DFT results

- HF-treated TiO$_2$ anatase (001) (bare before treatment, 10.9 HF/nm² adsorbed), 1.28 nm² surface cell: r2SCAN+rVV10 (remark: a rebuilt layer, which a real surface needn't reach; from a provisional projection; the starting surface has a lower form) initial mean ICOHP of intact Ti–O backbonds, surface Ti later bonded to 1 added F -4.50 eV, mean ICOHP of the intact Ti–O back bonds after modification, for surface Ti bonded to 1 added F -4.61 eV
- initially unmodified, bare monoclinic WO$_3$(001) in which 2.8 O per square nanometre have each given way to 2 Cl, 1.08 nm² surface cell: r2SCAN+rVV10 (remark: from a provisional projection) initial mean ICOHP of intact W–O backbonds, surface W later bonded to 1 added Cl -6.62 eV, mean ICOHP of the intact W–O back bonds after modification, for surface W bonded to 1 added Cl -6.82 eV